Computed values

Calculations on substitutional Pt on the Ti site at the C49-TiSi2(021)/Si(110) interface (0.6×10¹⁴ per cm²) with r2SCAN meta-GGA (remark: another sort of site lies lower; a nearly equal site gives another shift; an idealized interface; this method failed its lab check) yield an electron Schottky barrier height shift, doped minus undoped of -0.01 eV.
With r2SCAN+rVV10, we obtain for Fm-3m Al(111) on P-3m1 SnSe2(0001) (remark: this method failed a lab check: work of separation) an ideal work of separation (W_sep) of 1.16 J m⁻².
Calculations on a cubic ZrO2 (111)/single-layer MoS2 stack with r2SCAN+rVV10 (remark: an idealized interface; this method failed its lab check) yield an inverse interfacial capacitance density in the optical limit of 10.3 m²/F and an excess equivalent oxide thickness Δteq at fixed ionic positions of 3.5 Å.
Calculations on amorphous Mg0.6Al0.4O1.2 on 3C-SiC with r2SCAN meta-GGA (remark: a learned potential made the glass; this method failed its lab check) yield a density of the dielectric of 2.823 g cm⁻³ and an insulator ε∞ of 2.707.
With r2SCAN+rVV10, we obtain for P-421c Pd4Se(100) on Fm-3m YH2(110) an ideal work of separation (W_sep) of 3.23 J m⁻², a minimum interfacial distance of 1.66 Å and a ΔΦ (Pd4Se relative to YH2) of 3.12 eV.
Calculations on the α-Ga2O3 (0001)/ScPd2Ga interface with r2SCAN meta-GGA yield an interfacial energy γ of -2.32 J m⁻².
Calculations on the cubic DyH2 (110)/cubic Gd2O3 (110) interface with r2SCAN+rVV10 with HSE06 band edges (remark: this method failed a lab check: a barrier's change between two metals on one substrate; 4f levels left out) yield a Schottky barrier to the conduction band of 0.91 eV and a Schottky barrier to the valence band of 4.48 eV.
With r2SCAN+rVV10, we obtain for a hexagonal NiAs (10-10)/cubic CdSe (110) stack a minimum interfacial distance of 2.46 Å and an interface dipole of 0.18 eV.
Calculations on the CuAu (101)–N-terminated Ta2N (−12−11) (ε-Fe2N structure) interface with r2SCAN+rVV10 yield a separation work of 2.63 J m⁻², an interfacial work of adhesion (bounded above by 2γ of the metal) of 2.63 J m⁻², a contact angle of 29 ° and a separation between the metal and substrate slabs of 1.49 Å.
With r2SCAN+rVV10, we obtain for a tetragonal MoSi2 (001)/trirutile Bi2MgO6 (100) stack a minimum interfacial distance of 1.57 Å and an interface dipole of -2.69 eV.
Calculations on wurtz-stannite AgCd2GaS4 (100) with a cubic SiC2N4 (100) overlayer with r2SCAN+rVV10 with HSE06 band edges yield a valence band offset of SiC2N4 with respect to AgCd2GaS4 of -1.01 eV and a conduction band offset of SiC2N4 with respect to AgCd2GaS4 of 2.33 eV.
With r2SCAN with HSE06 band edges, we obtain for the In2AsP (001)/Mg interface (remark: this method failed a lab check: a barrier's change between two contacts on one III–V crystal; this method failed a lab check: a barrier's change between two nitrides or other such compounds on Si or Ge) a Schottky barrier to the conduction band of -0.25 eV and a Schottky barrier to the valence band of 1.00 eV.